First-principles data

LaTiSbO6 in P312, electrons; HSE06 with spin–orbit coupling; maximum power factor divided by relaxation time at 300 K: 4.6 ×10¹⁰ W/(m K² s); maximum power factor divided by relaxation time at 600 K: 11 ×10¹⁰ W/(m K² s); maximum power factor divided by relaxation time at 900 K: 16 ×10¹⁰ W/(m K² s)
Cu₃SbS₃ in P2₁2₁2₁, orthorhombic, hole transport; HSE06 with spin–orbit coupling; maximum power factor divided by relaxation time at 300 K: 10 ×10¹⁰ W/(m K² s); maximum power factor divided by relaxation time at 600 K: 21 ×10¹⁰ W/(m K² s); maximum power factor divided by relaxation time at 900 K: 27 ×10¹⁰ W/(m K² s)
Ca₂NI in P6₃/mmc, hexagonal, hole transport; HSE06 with spin–orbit coupling; maximum power factor per unit relaxation time (PF/τ) for Seebeck magnitudes ≥ 100 μV/K at 300 K: 2.9 ×10¹⁰ W/(m K² s)
CaB₁₂H₁₂ in C2/c, monoclinic, conduction-band electrons; HSE06 with spin–orbit coupling; maximum power factor divided by relaxation time at 300 K: 3.3 ×10¹⁰ W/(m K² s); maximum power factor divided by relaxation time at 600 K: 8.1 ×10¹⁰ W/(m K² s); maximum power factor divided by relaxation time at 900 K: 13 ×10¹⁰ W/(m K² s)